cubic NbTaTl6Se8 [P-43m] was studied in r2SCAN meta-GGA (remark: doubtful: it includes the strain energy of another functional's geometry), where its ΔE_mix vs. I-43m Tl3NbSe4 and I-43m Tl3TaSe4 equals 0.032 meV per atom.